model SiOCH (amorphous SiO2, methylated, Si-CH3: 2.8/nm², OH: 1.4/nm²) after the step MoOCl4 + O-H* → O-MoOCl3* + HCl, H2 adsorbed, 1.45 nm² periodic slab model by r²SCAN+rVV10 (remark: one patch of a glass that a learned potential made; the reference surface relaxed to a lower form; the slab may have a lower form) → change in the cell's dipole moment on adsorption (positive if its positive end points outward) -0.01 e Å, zero-point correction to the adsorption energy 0.04 eV, harmonic entropy of adsorption (250 °C, 1 bar) -65 J/(mol K)